* CuGdO$_{2}$ (R$\bar{3}$m, rhombohedral): HLE16 maximum spin magnetic moment on a single atom 6.610 μ_B